RuCp2 adsorbed on amorphous SiO2 with 2.1 OSiMe3 and 2.1 OH per nm² (0.69 intact molecules per nm²) was studied in r2SCAN+rVV10 (remark: not checked against measurements; distant slab atoms move, so it may depend on the cell's size; one small patch, and a learned potential made the glass; the surface is metastable, as it has a lower form), where its adsorption energy (negative if bound) equals -0.89 eV.